DFT results

interstitial H in amorphous In-Ga-Zn oxide (In:Ga:Zn = 3:1:1), 168-atom sample no. 7 by DD-PBE0 (remark: a learned potential made the glass; the activation energy is too high, to judge by measurements) → long-range migration barrier from the lowest-energy site, charge state +1 1.27 eV
H interstitial defect in a low-density amorphous InGaZnO4 network (5.24 g cm⁻³), N = 168 atoms, sample 8 by r²SCAN (remark: a learned potential made the glass; the activation energy is too high, to judge by measurements) → long-range migration barrier from the lowest-energy site, charge state +1 1.61 eV